Computed values

According to HSE06-D3(BJ)//r²SCAN+rVV10 with a ωB97M-V cluster correction, the etch step (*O)SnF3 + HF(g) + H2O(g) → *OH + H2O(g) + SnF4(g) (HF breaking the last Sn-O back bond, with H2O as the proton's relay; once the site has reacted with 2 HF; Sn in place of the reacting Si atom; the site also has a dative bond to *OH) on α-cristobalite SiO2(101) with 4.9 single silanols per nm² (1.63 nm² cell) (remark: r2SCAN+rVV10 missed its lab check on barriers; a barrierless path may exist; a better way to the gas may need less; a higher saddle may lie on the way; a lower adsorbed state, with the proton already passed, may exist; a proton is already shared or passed in the adsorbed state; other bonds change too; the saddle covers only a later part of the step) has a ΔE_overall (maximum of later-state minus earlier-state energy, incl. desorption) of 2.71 eV.
According to RPBE//r²SCAN+rVV10, the reaction Si-H* + Hf(NEtMe)4 → Si-NEtMe* + HfH(NEtMe)3 (ligand's swap with surface hydrogen) on Si(100)-(2×1) with H-Si-Si-H surface dimers (periodic surface cell, 1.18 nm²) (remark: not checked against measurements) has a ΔE‡_overall, largest rise from any state to a subsequent one, desorption step included of 2.15 eV.